Simulation summary

Q: What does DFT-r2SCAN give for triclinic IrLaO5 in P-1, no. 2 (remark: the magnetic order is undecided)?
A: The largest atomic magnetic moment is 0.59 Bohr magnetons, the magnetization is 0.00 T, the abs((N_↑ − N_↓)/(N_↑ + N_↓)) at EF is 0.00 % and the E(lowest non-FM order) − E(FM) is -2 meV per magnetic atom.

Q: What does DFT-r2SCAN give for Sc5Ru in Cmmm?
A: The largest atomic magnetic moment is 0.19 Bohr magnetons, the magnetization is 0.00 T, the abs((N_↑ − N_↓)/(N_↑ + N_↓)) at EF is 0.00 % and the E(lowest non-FM order) − E(FM) is -5 meV per magnetic atom.

Task: estimate the r2SCAN+rVV10 result for tetragonal Cu2FeI4 in I-42m, no. 121.
Answer: largest atomic magnetic moment 3.39 Bohr magnetons, magnetization 0.00 T and E(lowest non-FM order) − E(FM) -8 meV per magnetic atom

Task: estimate the DFT-r2SCAN result for orthorhombic Dy6Si2Tl in Immm, no. 71 (remark: 4f moments left out).
Answer: largest atomic magnetic moment 0.05 Bohr magnetons, magnetization 0.02 T and abs((N_↑ − N_↓)/(N_↑ + N_↓)) at EF 5 %

Task: estimate the DFT-r2SCAN result for L12 Fe3Ga.
Answer: largest atomic magnetic moment 2.60 Bohr magnetons, magnetization 1.75 T, abs((N_↑ − N_↓)/(N_↑ + N_↓)) at EF 48 % and E(lowest non-FM order) − E(FM) 155 meV per magnetic atom
Measurements on Fe3Ga (Fm-3m) find an ordered moment of 1.5 μB (for Fe, 298 K, site A).

Q: What does DFT-r2SCAN give for Hf4Fe4Ge7 in I4/mmm?
A: The largest atomic magnetic moment is 2.24 Bohr magnetons, the magnetization is 0.00 T, the abs((N_↑ − N_↓)/(N_↑ + N_↓)) at EF is 0.00 % and the E(lowest non-FM order) − E(FM) is -53 meV per magnetic atom.

Task: estimate the DFT-r2SCAN result for tetragonal Cu2PS4 in I-42m, no. 121.
Answer: largest atomic magnetic moment 0.20 Bohr magnetons, magnetization 0.07 T, abs((N_↑ − N_↓)/(N_↑ + N_↓)) at EF 64 % and E(lowest non-FM order) − E(FM) 8 meV per magnetic atom

Q: What does DFT-r2SCAN give for tetragonal Co4GaMn3 in I4/mmm, no. 139?
A: The largest atomic magnetic moment is 3.12 Bohr magnetons, the magnetization is 1.55 T, the abs((N_↑ − N_↓)/(N_↑ + N_↓)) at EF is 72 % and the E(lowest non-FM order) − E(FM) is 94 meV per magnetic atom.